Calculated properties

r2SCAN meta-GGA gives an O atom (bonded to 1 Ga and 3 Zn; 3.16 Å from the defect) at interstitial H (charge -1; as a hydroxyl; nearest metals Zn at 2.5 Å, Zn at 2.6 Å, In at 2.6 Å, In at 2.8 Å and Ga at 2.9 Å) in amorphous InGaZnO4 (a-InGaZnO4) (remark: such values missed their lab check; a learned potential made the glass; metals trap two of the electrons, and in HSE06 such forms are almost never as stable as charge +1; includes a lasting rearrangement of the glass) a quadrupole coupling C_Q of ¹⁷O of -2.27 MHz and a field-gradient asymmetry η of 0.84.